Formula	Space group	System	Method	Remark	Result
Nb3I8	-	2D form	r²SCAN	doubtful: the average over energy may be far from the value at the Fermi level itself, and can even change the other way	density of states within about 0.2 eV of the Fermi energy 0.490 states/eV per atom
Nb2Ta2CN3	P3m1	(0001) biaxial strain, ε = +0.5%	GGA-PBEsol	-	density of states within about 0.2 eV of the Fermi energy 0.264 states/eV per atom
1T-VS2	-	at the lattice parameters of CrS2	LDA	doubtful	density of states within about 0.2 eV of the Fermi energy 0.734 states/eV per atom; spin polarization around the Fermi energy 13.24 %
WRhCo2	P4/mmm	-	GGA-PBE	-	density of states within about 0.2 eV of the Fermi energy 0.623 states/eV per atom; mean Fermi velocity ⟨vF⟩ 2.926 10⁵ m/s; spin polarization around the Fermi energy -16.78 %; largest local spin magnetic moment μ_spin 0.416 μB; polarization-averaged intraband plasma energy 3.978 eV; basal-plane Drude plasma energy ħω_p 3.880 eV